First-principles data

## Si: the Si(001) surface with 2 F and 1 Si added, structure ace3ce
PBEsol results
energy difference ΔE with respect to the starting configuration: -0.15 eV

## HfO2: polar orthorhombic HfO2 with 1 C and 1 Zr added, and 1 Hf and 2 O removed, in charge state +2, structure a0fa73
PBEsol results
energy difference ΔE with respect to the starting configuration: 0.39 eV